F on O's site next to a vacancy of O in monoclinic HfO2 (space group P21/c) (on the O site with 4 Hf neighbours at a mean 2.20 Å and the O site with 3 Hf neighbours at a mean 2.08 Å, net spin 1 μB at charge +2 and 0 μB at charge +1, in a metastable form at charge +2) was studied in hybrid DFT (HSE06) (remark: the pair isn't bound at some charges; such values missed their lab check), where its full width at half maximum of the emission band at 0 K for electron capture at charge +2 equals 0.48 eV. Ge on Si's site next to interstitial H in diamond cubic Si (space group Fd-3m) (net spin 0 μB at charge +1 and 1 μB at charge 0) was studied in HISS (remark: one charge is never the lowest (negative U); such values missed their lab check), where its full width at half maximum of the emission band at 0 K for electron capture at charge +1 equals 0.07 eV and its 0 K emission peak width (FWHM) for capture of a VBM hole by the 0 charge state equals 0.10 eV. Within DFT (r2SCAN), an interstitial W atom in 4H-silicon carbide (space group P6₃mc) (μ_tot(q = +4) = 0 μB, μ_tot(q = +3) = 1 μB) (remark: an unsure charge correction; one charge would lose its carrier to a band; such values missed their lab check) is found to have a full width at half maximum of the emission band at 0 K for electron capture at charge +4 of 0.36 eV. Si-site Nb in β-silicon nitride (μ_tot(q = -1) = 2 μB, μ_tot(q = -2) = 1 μB) was studied in hybrid DFT (HSE06) (remark: such values missed their lab check), where its 0 K emission peak width (FWHM) for capture of a VBM hole by the -2 charge state equals 0.64 eV.